Calculated properties

Zn2Cd2PSeSBr [P21, monoclinic] | DFT (r2SCAN) | mean atomic volume 24.9 Å3/atom
InSiTe3 [P-31m], neutral Te vacancy | HSE06+D3 | ΔM_tot per vacancy 0.00 Bohr magnetons
GaTi4Ge [P-6, hexagonal] | DFT (r2SCAN) | magnetic moment 0.00 μB/atom
BaV8O21 [P-1] | DFT (r2SCAN) | D_calc 3.67 g/cm^3 | energy relative to competing phases 9 meV/atom | E_coh 5.88 eV per atom
CaCl2(201) surface [Pa-3, cubic] | DFT (r2SCAN) | E_surf 0.35 J m⁻²
HgBaK2Te2 [P-3m1, trigonal] | r2SCAN+rVV10 | magnetic moment 0.00 μB/atom
Ti4Sr3Cs2O11F2 [Fmm2, orthorhombic] | r2SCAN+rVV10 | modulus of elasticity in shear 47 GPa | elastic modulus 118 GPa
SnAlZr6 [P-6m2, hexagonal] | DFT (r2SCAN) | bulk modulus 104 GPa
Ta7LaO19 [P-6c2, hexagonal] | DFT (r2SCAN) | energy gain on self-trapping of an excess electron 0.18 eV | depth of the electron polaron state below the conduction band minimum 0.54 eV | depth of the self-trapped electron level on Ta 0.54 eV
Ta2BaO6 [Pbam, orthorhombic] | DFT (r2SCAN) | bulk modulus 137 GPa
NaGeN [P63mc, hexagonal] | DFT (r2SCAN) | hydrogenic donor ionization energy ED 32.4 meV | hydrogenic donor radius 20.5 Å | static dielectric constant for point-charge screening 10.8
RbLa4As2Te3 [P63/mmc] | DFT (r2SCAN) | bulk modulus 45 GPa
BiZn3Cs3P2(111) surface [Cmcm, orthorhombic] | DFT (r2SCAN) | E_surf 0.30 J m⁻²
Au4Mg2Ba [I4/mmm, tetragonal] | DFT (r2SCAN) | D_calc 10.69 g/cm^3 | energy relative to competing phases 64 meV/atom | E_coh 3.37 eV per atom | density of states at the Fermi energy 0.30 per eV per atom
Lu4Na2Si8PN17 [Cm, monoclinic] | DFT (r2SCAN) | modulus of elasticity in shear 105 GPa | elastic modulus 267 GPa
ScI4 [P-1, triclinic] | vdW-DF-cx | mean atomic volume 42.0 Å3/atom